Simulation summary

Within vdW-DF-C09, SnPbO2 (Cmc21) (+4.5% biaxial strain in the (001) plane) (remark: doubtful) is found to have a directional harmonic mean hole mass ⟨1/m_h*⟩⁻¹ of 2.295 m_e.